First-principles data

## CdPb₃Te₄ in P4/mmm, #123
PET-MAD-S 1.6 (machine-learned potential) results
lowest optical phonon frequency at Γ (imaginary shown as negative): -44.03 cm-1